{"formula": "α-Al2O3", "sg": "R-3c", "case": "Be on Al's site, charge 0, C1 but nearly C3 symmetry", "xc": "HSE06 at r2SCAN's lattice", "mean distance from Be to 3 O neighbours (for the defect's Be) [Å]": 1.601}